First-principles data

a shorted capacitor of polar (Pca21) ZrO2 (111) between Ru(0001) electrodes, 6 cation planes thick, hcp Ru strained to fit the film, abrupt single-domain model, polarization counted from cubic fluorite, with 1 O removed for each outermost cation at its top interface, polarized toward the top interface | TASK on r2SCAN+rVV10 geometries (remark: not checked against measurements) | top-interface n-type SBH change from its stoichiometric value -0.81 eV